amorphous oxide with a metal composition of In:Ga:Zn = 1:1:2, O atom (bonded to 2 Ga and 1 Zn at 1.84 to 2.01 Å), pristine, quenched model 7 by LAK on r2SCAN geometries (remark: such values missed their lab check; a learned potential made the glass) => C_Q(¹⁷O) 4.99 MHz
NiSi2 in Fm-3m, interstitial Na by optB86b-vdW on r2SCAN geometries (remark: not checked against measurements) => solution energy of Na relative to bulk Na 2.99 eV